With PBE+D3(BJ), we obtain for NaCl-type BaO an E_f of -2.6 eV/atom. Measurements on it find a formation enthalpy of -553.5 kJ/mol.

Calculations on cubic CdSr (#221) with DFT (r2SCAN) yield a DOS near EF (about ±0.2 eV) of 0.710 states/eV per atom, a mean Fermi velocity ⟨vF⟩ of 6.140 10⁵ m/s, a G_VRH of 16.77 GPa, a Young's modulus (Voigt–Reuss–Hill average) of 41.68 GPa, a C11 of 42.43 GPa and a C12 of 19.32 GPa.

With DFT (PBEsol), we obtain for infinite-layer CaCuO2 a mean atomic volume of 11 Å³ per atom.

Calculations on tetragonal N4TiW2Zr (#119) with PET-MAD-S 1.6 (machine-learned potential) (remark: without LO-TO splitting) yield a highest Γ-point phonon frequency of 543 cm^-1.